Calculated properties

With PET-OMat-S+D3(BJ) (machine-learned potential), we obtain for scandium indium nitride (ScInN2) in P4/mmm (+1.5% [001] uniaxial strain, lateral dimensions fixed) a strain energy Es of 2.346 meV per atom and an applied uniaxial stress (σ > 0 for tension) of 4.096 GPa.
With PBEsol, we obtain for Si2C3 in R3m (at p = 6 GPa) an a of 2.779 Å, a c-axis lattice parameter of 40.70 Å, a theoretical density of 3.376 g/cm³, an average nearest-neighbor distance of 1.724 Å, a smallest first-neighbour distance of silicon of 1.759 Å and a longest Si–X distance (X = first-shell neighbor) of 1.940 Å.
With r2SCAN, we obtain for cobalt nickel silicide (CoNiSi4) in R-3m (-1% equibiaxial strain in (0001)) a DOS near EF (about ±0.2 eV) of 0.165 states/eV per atom, a strain energy Es of 3.320 meV per atom and a mean biaxial stress (tension positive) of -4.226 GPa.
Calculations on GaBP2 in Ima2 with PBEsol yield a formation energy of -0.2 eV per atom.
With HSE06@PBE, we obtain for a two-dimensional structure of Sn2CO2 (biaxial in-plane strain ε = +6%) a computed energy band gap of 2.0 eV.
Calculations on ScBSb2 in P3m1 with HSE06 yield a computed energy band gap of 0.0 eV.
Calculations on cadmium zinc oxide (CdZn3O4) in R3m with MACE-MPA-0 (machine-learned potential) yield a Hill-averaged shear modulus GH of 32.21 GPa, an E_Hill of 88.24 GPa, a c11 of 165.9 GPa, a c12 of 83.52 GPa, a c13 of 79.63 GPa and a c33 of 200.9 GPa.
Calculations on TiSi2O6 in C2 (-0.8% equibiaxial strain in (001)) with rigid-ion Morse (force field) yield a strain energy Es of 0.385 meV per atom and a mean biaxial stress (tension positive) of -0.554 GPa.
With LDA, we obtain for hafnium titanium vanadium oxide (HfTi2VO8) in Imm2 a net spin moment of 0.1 μB per atom.
With r2SCAN, we obtain for HfTiCN in P3m1 a DOS near EF (about ±0.2 eV) of 0.345 states/eV per atom and a ⟨vF⟩ of 4.512 10⁵ m/s.
With SCAN, we obtain for a two-dimensional structure of germanium phosphide an ionization potential (IP) of 5.8 eV.
Calculations on MgCdZnO3 in P3m1 (-1% biaxial strain in the (11-20) plane) with PBEsol (remark: doubtful) yield a computed energy band gap of 1.1 eV.
Calculations on CaPd2 intermetallic in Fd-3m (at the lattice parameters of BaPd2) with PBEsol yield a computed energy band gap of 0.0 eV.
Calculations on B3 zinc oxide with PBEsol (remark: doubtful) yield a static relative permittivity of 11. Experiment gives ZnO (P63mc) a static permittivity of 8.84 (300 K, for longitudinal acoustic mode).
Calculations on ZrNbSiGe in Pmm2 (at 12 GPa) with LDA yield a DOS near EF (about ±0.2 eV) of 0.453 states/eV per atom.
With PBEsol, we obtain for zirconium aluminum nitride (Zr3AlN) in Cmcm (-0.5% equibiaxial strain in (001)) a DOS near EF (about ±0.2 eV) of 0.603 states/eV per atom.